We ran DFT-r2SCAN on an O atom (bonded to 1 In, 1 Ga and 1 Zn; 3.18 Å from the defect) at an O vacancy holding one H (charge +1; as H on metal; the missing O was bonded to 2 In and 1 Ga; nearest metals Ga at 1.8 Å, In at 2.3 Å, In at 2.4 Å, Ga at 3.3 Å and In at 3.4 Å) in amorphous InGaZnO4 of low density (5.24 g/cm³) (remark: such values missed their lab check; a learned potential made the glass) and found that its ¹⁷O QCC (C_Q) is 5.16 MHz and its quadrupole asymmetry parameter η is 0.03.
When an O atom (bonded to 1 In, 1 Ga and 1 Zn at 1.79 to 2.05 Å) in amorphous multicomponent oxide with In, Ga and Zn cations in a mole ratio of 1:2:1 (no defects, quench #4) is calculated with DFT-r2SCAN (remark: such values missed their lab check; a learned potential made the glass), the ¹⁷O QCC (C_Q) is 5.02 MHz and the quadrupole asymmetry parameter η is 0.24.
When an O atom (bonded to 2 In and 2 Zn; 2.67 Å from the defect) at interstitial H (charge -1; as H on metal; nearest metals Zn at 1.7 Å, In at 2.0 Å, In at 2.8 Å, In at 3.0 Å and Zn at 3.1 Å) in amorphous multicomponent oxide with In, Ga and Zn cations in a mole ratio of 5:1:6 is calculated with DFT-r2SCAN (remark: such values missed their lab check; a learned potential made the glass; usually not the lowest form at this charge; the sign means little, as η is near 1), the ¹⁷O QCC (C_Q) is 2.11 MHz and the quadrupole asymmetry parameter η is 0.91.
We ran LAK on r2SCAN geometries on an O atom (bonded to 2 In, 1 Ga and 1 Zn; 2.56 Å from the defect) at an O vacancy holding one H (charge +1; as H on metal; the missing O was bonded to 2 In and 2 Zn; nearest metals Zn at 1.8 Å, Zn at 2.0 Å, In at 2.3 Å, In at 2.6 Å and Ga at 3.4 Å) in amorphous multicomponent oxide with In, Ga and Zn cations in a mole ratio of 2:1:1 (remark: such values missed their lab check; a learned potential made the glass; the sign means little, as η is near 1) and found that its ¹⁷O QCC (C_Q) is 1.47 MHz.
We ran LAK on r2SCAN geometries on an O atom (bonded to 4 Zn; 3.05 Å from the defect) at an O vacancy (charge +2; the missing O was bonded to 4 Zn; nearest metals Zn at 2.0 Å, Zn at 2.1 Å, Zn at 2.2 Å, Zn at 2.8 Å and Zn at 3.3 Å) in amorphous multicomponent oxide with In, Ga and Zn cations in a mole ratio of 1:1:4 (remark: such values missed their lab check; a learned potential made the glass) and found that its ¹⁷O QCC (C_Q) is 2.59 MHz.
We ran DFT-r2SCAN on an O atom (bonded to 2 In and 2 Zn; 3.69 Å from the defect) at interstitial H (charge -1; as a hydroxyl; nearest metals Zn at 2.4 Å, Zn at 2.5 Å, Zn at 2.6 Å, Zn at 2.6 Å and Zn at 2.7 Å) in a-InZnO (In:Zn = 1:3) (remark: such values missed their lab check; a learned potential made the glass; it may ionize in a larger cell; metals trap two of the electrons, and in HSE06 such forms are almost never as stable as charge +1; the sign means little, as η is near 1) and found that its ¹⁷O QCC (C_Q) is 1.61 MHz and its quadrupole asymmetry parameter η is 0.98.
When an O atom (bonded to 3 Zn at 1.93 to 1.97 Å) in amorphous In-Ga-Zn oxide (In:Ga:Zn = 2:1:2) (defect-free, quenched sample 4) is calculated with DFT-r2SCAN (remark: such values missed their lab check; a learned potential made the glass), the ¹⁷O QCC (C_Q) is 3.79 MHz and the quadrupole asymmetry parameter η is 0.52.
We ran HSE06 on r2SCAN geometries on an O atom (bonded to 2 In, 1 Ga and 1 Zn; 2.99 Å from the defect) at interstitial H (charge -1; as H on metal; nearest metals Zn at 1.5 Å, In at 2.0 Å, In at 3.3 Å, Zn at 3.6 Å and In at 3.7 Å) in amorphous multicomponent oxide with In, Ga and Zn cations in a mole ratio of 1:1:2 (remark: such values missed their lab check; a learned potential made the glass; usually not the lowest form at this charge; includes a lasting rearrangement of the glass; the sign means little, as η is near 1) and found that its ¹⁷O QCC (C_Q) is 1.50 MHz.
We ran LAK on r2SCAN geometries on an O atom (bonded to 3 Ga; 3.91 Å from the defect) at interstitial H (charge +1; as a hydroxyl; nearest metals Ga at 2.4 Å, Ga at 2.5 Å, Ga at 2.6 Å, Ga at 2.7 Å and Ga at 3.2 Å) in amorphous-phase Ga₂O₃ (remark: such values missed their lab check; a learned potential made the glass) and found that its ¹⁷O QCC (C_Q) is 4.61 MHz.
We ran LAK on r2SCAN geometries on an O atom (bonded to 3 Ga and 1 Zn; to 2 Ga and 1 Zn without the defect; 2.08 Å from the defect) at an O vacancy holding two H (charge +2; as one H on metal and a hydroxyl; the missing O was bonded to 3 Ga; nearest metals Ga at 1.6 Å, Ga at 2.0 Å, Ga at 2.3 Å, Zn at 3.1 Å and Ga at 3.2 Å) in a-GaZnO (Ga:Zn = 2:1) (remark: such values missed their lab check; a learned potential made the glass) and found that its ¹⁷O QCC (C_Q) is 3.89 MHz.
We ran HSE06 on r2SCAN geometries on an O atom (bonded to 1 In and 3 Zn; 2.93 Å from the defect) at interstitial H (charge -1; as a hydroxyl; nearest metals Zn at 2.4 Å, Zn at 2.5 Å, In at 2.6 Å, In at 2.6 Å and In at 2.8 Å) in amorphous In-Zn oxide (In:Zn = 1:2) (remark: such values missed their lab check; a learned potential made the glass; it may ionize in a larger cell; metals trap two of the electrons, and in HSE06 such forms are almost never as stable as charge +1; includes a lasting rearrangement of the glass) and found that its ¹⁷O QCC (C_Q) is 2.97 MHz.
We ran DFT-r2SCAN on an O atom (bonded to 4 In at 2.16 to 2.22 Å) in a-InZnO (In:Zn = 1:1) (no defects, quench #1) (remark: such values missed their lab check; a learned potential made the glass) and found that its ¹⁷O QCC (C_Q) is -0.88 MHz and its quadrupole asymmetry parameter η is 0.85.
We ran HSE06 on r2SCAN geometries on an O atom (bonded to 3 In and 1 Ga at 1.88 to 2.39 Å) in a-InGaO (In:Ga = 3:1) (no defects, quench #2) (remark: such values missed their lab check; a learned potential made the glass) and found that its ¹⁷O QCC (C_Q) is -3.10 MHz.
When an O atom (bonded to 3 In and 1 Zn; 2.90 Å from the defect) at interstitial H (charge -1; as a hydroxyl; nearest metals Zn at 2.3 Å, Ga at 2.4 Å, Zn at 2.7 Å, In at 2.8 Å and Ga at 2.8 Å) in amorphous multicomponent oxide with In, Ga and Zn cations in a mole ratio of 3:1:2 is calculated with DFT-r2SCAN (remark: such values missed their lab check; a learned potential made the glass; it may ionize in a larger cell; metals trap two of the electrons, and in HSE06 such forms are almost never as stable as charge +1; includes a lasting rearrangement of the glass), the ¹⁷O QCC (C_Q) is 1.66 MHz and the quadrupole asymmetry parameter η is 0.76.
We ran LAK on r2SCAN geometries on an O atom (bonded to 2 In and 2 Zn at 1.95 to 2.13 Å) in amorphous In-Ga-Zn oxide (In:Ga:Zn = 3:1:1) (defect-free, quenched sample 1) (remark: such values missed their lab check; a learned potential made the glass; the sign means little, as η is near 1) and found that its ¹⁷O QCC (C_Q) is 2.89 MHz.